DFT results

Task: estimate the PBEsol result for orthorhombic Zn2Au2Ti (Cmcm, no. 63) (remark: without LO-TO splitting).
Answer: maximum zone-center phonon frequency (no LO-TO splitting) 245 cm-1

Q: What does HSE06 give for monoclinic BiSnCuTe3(010) (P21/m, no. 11) (t_film = 4.2 Å) (remark: doubtful: this k-mesh is coarse for a metal)?
A: The VBM depth below vacuum is 5.1 eV.